Sr2Pd3Ge (R-3m, #166) / DFT (r2SCAN) / minimum optical phonon frequency ω_min at the Γ point (imaginary modes negative) 78.81 cm-1
Sc2BAlN4 (P3m1, #156) / DFT (PBEsol) (remark: without LO-TO splitting) / highest-frequency Γ mode without LO–TO splitting 1102 cm-1